First-principles data

trigonal BaOs2O6 (P-31m) was studied in r²SCAN, where its calculated density equals 7.48 g/cm³ and its cohesive energy E_c equals 5.53 eV/atom. LiThAs (I4/mmm) was studied in r²SCAN, where its calculated density equals 7.64 g/cm³, its energy above the convex hull of competing phases equals 67 meV atom⁻¹, its cohesive energy E_c equals 4.47 eV/atom and its density of states at the Fermi level equals 0.41 per eV per atom.